First-principles data

the aqueous cleavage of the Si-N bond of Si(NHSiH3)F2-NHSiH3 (a cluster model of silicon nitride) by HF, 3 further explicit waters, etchant at 1 mol/L, associative path
functional: LC-ωPBE-D3(BJ)/SMD//B3LYP-D4
remark: this method missed its lab check
G(TS4) − G(separated reactants) for Si-N cleavage at 25 °C: 10.1 kJ mol⁻¹

rock-salt magnesium monoxide, substitutional Hg impurity at the Mg site, charge -1, spin 1/2, about Oh symmetry, nucleus: Hg with 6 O at 2.36 Å, part of the defect and with the most spin
functional: hybrid DFT (HSE06)
remark: the isotropic part lacks core polarization
smallest-magnitude principal value of the ¹⁹⁹Hg hyperfine tensor: 25292 MHz
¹⁹⁹Hg hyperfine tensor eigenvalue of intermediate absolute value: 25292 MHz
¹⁹⁹Hg principal hyperfine constant A3 (largest in magnitude): 25292 MHz

Ru(0001), with a full layer of H in fcc hollows, C atom (in a molecule with no bond to the surface; bonded to 3 C) of intact adsorbed benzaldehyde, coverage 0.99 per nm²
functional: r2SCAN ΔSCF on r2SCAN+rVV10 geometries
remark: its lab check passed, but had no case like this; a charge-transfer final state, so the main line may lie higher
C 1s binding energy (referenced to the Fermi level, calibrated to one measured line): 284.28 eV

the gas-phase dissociative electron attachment e⁻ + Zr(NH2)3(NMe2) → Zr(NH2)3⁻ + NMe2
functional: CCSD(T)//ωB97X-D3(BJ)
remark: not checked against measurements
thermochemical reaction threshold ΔE(0 K): 3.52 eV

Mo substituting for Al at the Σ3 (111)[1-10] symmetric tilt grain boundary in IrAl with the CsCl structure, one solute atom per 0.62 nm²
functional: DFT (PBEsol)
remark: not checked against measurements; the fracture surfaces are metastable
change in Griffith work of interfacial separation per solute atom (Rice-Wang, negative if embrittling), solute kept at the site where cleavage finds it: 1.60 eV

amorphous ternary oxide containing indium and gallium in a mole ratio of 1 to 2, O atom (neighbours Ga at 1.82 Å (which has 4 O), In at 2.06 Å (5 O), In at 2.12 Å (6 O)), defect-free, quenched sample 6, 1 eV broadening, energy scale calibrated to ZnO's measured peak
functional: LAK with a full core hole on r2SCAN geometries
remark: not checked against measurements; a learned potential made the glass
O K-edge XAS cross section at the maximum of the sole peak: 1.00 Mb

rutile tin(IV) oxide (P4_2/mnm, no. 136), substitutional Cr impurity at the Sn site, net spin 1 μB at charge +1 and 2 μB at charge 0
functional: DFT (r2SCAN)
remark: the spin is unsure; the carrier changes its orbital on the way; such barriers missed their lab check, and real ones can be far lower
classical activation energy for electron capture at charge +1, from the CC diagram: 0.30 eV
Marcus barrier for electron capture in charge state +1: 0.36 eV
classical activation energy for hole capture at charge 0, from the CC diagram: 0.07 eV
Marcus barrier for valence-band hole capture by the 0 charge state: 0.07 eV

amorphous ternary oxide containing indium and zinc in a mole ratio of 1 to 1, O atom (neighbours Zn at 1.90 Å (which has 4 O), Zn at 1.98 Å (4 O), Zn at 2.00 Å (4 O), In at 2.13 Å (5 O)), defect-free, quenched sample 7, 1 eV broadening, energy scale calibrated to ZnO's measured peak
functional: r2SCAN with half a core hole
remark: such values missed their lab check; a learned potential made the glass
rising-edge energy at 0.25 Mb in the O K-edge absorption spectrum: 532.11 eV
E_centroid (O K-edge XAS, 528–548 eV): 538.99 eV
O K-edge NEXAFS peak position (1st of 2): 538.0 eV
O K-edge photoabsorption peak location (no. 2 of 2): 542.1 eV

second intermediate in the F⁻-mediated aqueous cleavage of the Si-Si bond of the silicon model cluster SiF3-SiH2F, 3 further explicit waters, etchant at 1 mol/L, associative path; at this point: adduct
functional: ωB97M-V/SMD//B3LYP-D4
Wiberg bond index of the Si–Si bond to the leaving group: 0.81
IAO charge on the central Si atom: 1.67 e
IAO charge on the leaving Si: 0.71 e
new-bond Si–O Wiberg index: 0.34

Zn-site-doped ZnTe (F-43m) with 5.6×10²⁰ Al atoms per cm³ (3.12% of that sublattice), periodic array of neutral dopants, at the undoped r2SCAN+rVV10 lattice, no spin-orbit coupling
functional: HSE06 on r2SCAN geometries
remark: this method missed its lab check
calculated band gap change of the undoped host at the same electron concentration in a jellium background: -0.017 eV

intermediate of the gas-phase addition MoO2(acac)2 + BCl3 → MoO(BCl2O)(acac)2Cl, singlet, with both the old and the new bonds; acac: acetylacetonate
functional: r2SCAN-D4//ωB97X-D3(BJ)
remark: not checked against measurements
ΔH_298 with respect to the isolated reactants: -32.2 kJ mol⁻¹

8-cation-layer α-Al2O3(10-10) slab (corundum, R-3c) in vacuum, indexed on a 4.8 × 4.8 × 13.0 Å cell, 2×1 cell, bare, doped with 2 Mg for Al and 1 O vacancy per 123 Å² cell, dopants in the second cation layer
functional: r2SCAN+rVV10
remark: not checked against measurements; includes a move of the O vacancy to the surface
mean bond-vector displacement upon doping in cation plane 7 from the face nearest the dopants: 0.01 Å
mean bond-vector displacement upon doping in cation plane 8 from the face nearest the dopants: 0.01 Å

cubic Y2O3 (Ia-3), Si on Y's site next to interstitial H, charge +2, C1 symmetry, local vibrational mode: the 6th highest of 7, mainly a stretch of O-Si
functional: DFT (r2SCAN)
fraction of the mode's kinetic energy on an O atom 1.69 Å from the defect's Si (largest fraction among 3 such atoms): 0.50
KE(defect Si)/KE(mode): 0.36
mode kinetic energy fraction on O at 1.69 Å from the defect Si atom (2nd highest value among 3 such neighbors): 0.04
kinetic energy distribution (KED) fraction for the 3rd most contributing of 3 O atoms located 1.69 Å from the defect Si: 0.03
angle of the mode eigenvector to a ⟨110⟩ axis at the defect's silicon atom: 19 deg

polar Pca2_1 Hf0.5Zr0.5O2(001) slab between two CoAl(110) electrodes held at the same potential, 8 cation planes thick, ordered alloy, CsCl-type CoAl strained to fit the film, abrupt single-domain model, polarization counted from cubic fluorite, polarized from bottom to top, with one O vacancy in the outermost layer at the bottom interface, one per 79 Å², neutral cell, planes counted from the interface that the polarization points away from
functional: r2SCAN+rVV10
remark: not checked against measurements; the electrode is strained by up to 6.9%
defect-induced band shift in cation layer 7 with respect to the Fermi level: 0.02 eV
defect-induced band shift in cation layer 8 with respect to the Fermi level: 0.00 eV

quartz (silicon(IV) oxide) (P3_221, no. 154), pair made of a substitutional Zr impurity at the Si site and a substitutional Zr impurity at the Si site, net spin 0 μB at charge 0 and 1 μB at charge -1, in a metastable form at charge 0
functional: HSE06 + one-dimensional multiphonon theory
remark: the same atoms are lower as another defect; the pair isn't bound at some charges; such values missed their lab check badly, and real capture can be far faster
direct multiphonon-emission cross section for conduction-band electron capture at room temperature, q = 0: 6.7e-16 cm²
direct multiphonon-emission cross section for conduction-band electron capture at 150 K, q = 0: 6.6e-17 cm²
direct multiphonon-emission cross section for conduction-band electron capture at 450 K, q = 0: 1.8e-15 cm²
electron capture coefficient Cn at room temperature by direct multiphonon capture, initial charge state 0: 1.1e-08 cm³/s
activation energy of the electron capture cross-section near 300 K, charge state 0: 0.07 eV

RuAl (ruthenium monoaluminide) (Pm-3m, no. 221), pair of substitutional copper atoms on the Ru sublattice, CsCl type structure, 108-site supercell, 5.19 Å apart, on lattice sites 5.17 Å apart, sharing 1 host neighbour
functional: RPBE on rescaled r2SCAN geometries
remark: not checked against measurements
E_bind (> 0 attractive, < 0 repulsive): -0.019 eV

alpha-gallium mononitride, pair made of a substitutional S impurity at the N site and a vacant N site, charge 0, Cs symmetry, local vibrational mode: the 2nd highest of 3, in a phonon gap
functional: DFT (r2SCAN)
remark: the structure may be metastable in r2SCAN
KE(defect S)/KE(mode): 0.77
fraction of the mode's kinetic energy on a Ga atom 2.28 Å from the defect's S atom (larger fraction of 2 such atoms): 0.10
fraction of the mode's kinetic energy on a Ga atom 2.28 Å from the defect's S atom (smaller fraction of 2 such atoms): 0.09
vibration angle of the defect's S atom with respect to the c-axis: 87 deg

Al0.75Sc0.25N:Hf,C (layered hexagonal, planarity enforced, Hf = 4.17% of cations, C = 4.17% of anions), stress-free, one quasi-random Al34Sc12Hf2C2N46 cell
functional: DFT (PBEsol)
remark: not checked against measurements
a-axis lattice parameter: 3.418 Å
c: 4.299 Å

β-Si3N4(0001) with 6.0 NH2 and 6.0 NH per nm², band of the N-H stretch of hydrogen-bonded NH2 bonded to Hf and Si (the higher in wavenumber of 2 such; one mode per cell) at the reacting site after the step N-HfCl(NH2)2* + NH3 → N-Hf(NH2)3* + HCl (earlier: HfCl4 binds at N-H and loses Cl as HCl, then NH3 replaces the grafted group's Cl with NH2, releasing HCl (twice)), 1.5 nm² cell
functional: rev-vdW-DF2
remark: not checked against measurements; the product may have lower forms
IIR per cell (E ⊥ surface): 29 km/mol

the aqueous cleavage of the Si-O bond of Si(CH2OH)(OH)2-OSiH3 (a cluster model of a low-k film or a silane's monolayer) by HF, 3 further explicit waters, etchant at 1 mol/L, associative path
functional: PBE0-D3(BJ)/SMD//B3LYP-D4
remark: this method missed its lab check
relative free energy of the product complex (PC) at 25 °C, with the sum of the isolated reactants set to zero: 8.1 kJ mol⁻¹

Y-V co-doped m-ZrO2 (P21/c), 9.38 cat% Y and 9.38 cat% V, stress-free, one quasi-random Zr26Y3V3O64 cell
functional: HSE06 on r2SCAN+rVV10 geometries
remark: not checked against measurements; the polar phase is strongly distorted
total energy difference with respect to the polar Pca2_1 polymorph: -27.1 meV per formula unit

amorphous ternary oxide containing indium and zinc in a mole ratio of 1 to 3, Zn atom (bonded to 4 O; 2.71 Å from the defect) at an O vacancy holding two H (charge +2; as one H on metal and a hydroxyl; the missing O was bonded to 4 Zn; nearest metals Zn at 1.9 Å, Zn at 1.9 Å, Zn at 2.1 Å, Zn at 3.2 Å and Zn at 3.4 Å)
functional: DFT (r2SCAN)
remark: such values missed their lab check; a learned potential made the glass; the sign means little, as η is near 1
⁶⁷Zn quadrupole coupling constant (C_Q): -18.9 MHz
EFG asymmetry parameter η: 0.91

polar Pca2₁ phase of Hf0.5Zr0.5O2 with 6.25 cat.% Ba and compensating vacancies on 3.12% of O sites, (111) film at 0% biaxial strain, one quasi-random Hf15Zr15Ba2O62 cell
functional: r2SCAN+rVV10
mean qB(Ba): 1.53 e
mean qB(Hf): 2.72 e
mean qB(Zr): 2.68 e
mean qB(O): -1.35 e

hydroxyl-covered anatase TiO2(001) with a terminal OH density of 4.7 × 10¹⁴ cm⁻², surface Ti atom (bonded to 5 O, and to F of the adsorbate; 1.7 Å below the adsorbate-free surface's top heavy atom; Ti-O 1.75 to 2.14 Å, Ti-adsorbate F 2.03 Å) beside intact adsorbed MoF6, coverage 0.78 per nm²
functional: r2SCAN ΔSCF on r2SCAN+rVV10 geometries
remark: its lab check passed, but had no case like this; the real surface's full reconstruction is left out; at best metastable, as a reacted form is lower; less sure for a transition metal in a compound
Ti 2p3/2 CLS relative to the substrate component: 0.04 eV
initial-state contribution to the substrate-referenced titanium 2p3/2 binding-energy shift: -0.16 eV
final-state contribution to the Ti 2p3/2 core-level shift relative to the substrate peak: 0.20 eV

CH3 on Al/Ni-terminated NiAl(110) with 3.0 Me-amd nm⁻² preadsorbed, 1.64 nm² cell, Me-amd: N,N'-dimethylacetamidinate
functional: rev-vdW-DF2
remark: this method missed its lab check on clean surfaces
adsorbate binding energy (negative = attractive): -1.60 eV

F-43m ZnSe with [Na_Zn] = 1.4×10²¹ cm⁻³ (6.25% of Zn sites), periodic array of neutral dopants, at the undoped r2SCAN lattice, no spin-orbit coupling
functional: TASK on r2SCAN geometries
remark: not checked against measurements
EV − EF (undoped host with the same number of holes in jellium): 0.226 eV

ZB indium monophosphide, substitutional Ta impurity at the In site, net spin 0 μB at charge +2 and 1 μB at charge +1
functional: HISS
remark: such values missed their lab check
emission linewidth at 0 K for electron capture by the +2 charge state: 0.16 eV
PL FWHM (0 K, hole capture, initial charge +1): 0.16 eV

oxidative attack of H2O2 on the Cd–Te bond of the Cd(OH)(H2O)2–TeH cluster model of CdTe in water, 3 further explicit waters, etchant at 1 mol/L, multistep oxidation
functional: ωB97M-V/SMD//B3LYP-D4
remark: this method missed its lab check; B3LYP-D4 and ωB97M-V disagree, so the saddle may be misplaced; probably too high, as this functional overestimates saddles with a long O-O bond; the metal has fewer neighbors than in many solids, so may react far more easily than its film; the metal may hold too few waters; ωB97M-V's barriers on metals are below measured ones
gas-phase electronic contribution to the activation free energy at 25 °C: 69.7 kJ mol⁻¹
continuum solvation contribution to ΔG‡ at 25 °C: 28.3 kJ mol⁻¹
ZPE correction to the activation free energy at 25 °C: -4.5 kJ mol⁻¹
ΔH_therm contribution to ΔG‡(25 °C): -3.2 kJ mol⁻¹
ΔG‡ − ΔH‡ at 25 °C (entropic term, −TΔS‡): 10.6 kJ mol⁻¹

bixbyite In2O3 (Ia-3), Mg on In's site next to interstitial F, charge -1, spin 1/2, on the In site with 6 O at a mean 2.18 Å, about C1 symmetry, nucleus: In with 5 O at 2.12 to 2.20 Å and 1 F at 2.13 Å, 3.11 Å from the atom with the most spin
functional: hybrid DFT (HSE06)
remark: a lower, rearranged state exists
CQ(¹¹⁵In): 230 MHz
EFG asymmetry parameter η: 0.16
net spin within the atom's Voronoi cell: -0.002 electrons
s-orbital spin population in the atom's PAW sphere: -0.001 electrons
local p-channel spin population (PAW-sphere projection): -0.001 electrons

clean Al(111) single-crystal surface, ordered monolayer of the amine C6H7N (R-NH2 → RNH2*, R = phenyl), 3.63 molecules per nm², 1 per cell
functional: optB88-vdW on rev-vdW-DF2 geometries
remark: not checked against measurements; a thicker slab binds a little more weakly
grafting energy per molecule from the vapour onto the ungrafted surface (favourable when negative): -0.95 eV

uncovered (0001) face of cobalt, Ru atom (bonded to 6 C, and to 4 Co of the surface) of intact adsorbed RuCp2, coverage 1.19 per nm²
functional: PBEsol ΔSCF on r2SCAN+rVV10 geometries
remark: its lab check passed, but had no case like this; partly dissociated, with a bond stretched by over 18%; its calibration, in a metal, may not carry over; at best metastable, as a reacted form is lower; about the mean of a spin-split line; less sure for a transition metal in a compound
Ru 3d5/2 binding energy (referenced to the Fermi level, calibrated to one measured line): 279.66 eV

polar Pca2₁ phase of HfO2 with 6.25 cat.% La and compensating vacancies on 1.56% of O sites, (001) film at 0% biaxial strain, one quasi-random Hf30La2O63 cell, single domain, axis 1 the long one and 3 along the polarization as counted from fluorite
functional: r2SCAN+rVV10
remark: not checked against measurements
elastic constant C11: 369 GPa
elastic constant C22: 376 GPa
elastic constant C33: 378 GPa
elastic constant C23: 128 GPa
elastic constant C13: 113 GPa
elastic constant C12: 143 GPa